First-principles data

Task: estimate the r2SCAN meta-GGA result for orthorhombic ThBiGdO₂ (space group Cmce, No. 64).
Answer: magnetic moment 0.0 μB/atom

Task: estimate the r2SCAN meta-GGA result for Sr2PbTeO6 (space group C2/m).
Answer: density 6.59 g/cm³, energy above competing phases 39 meV/atom and cohesive energy 4.66 eV/atom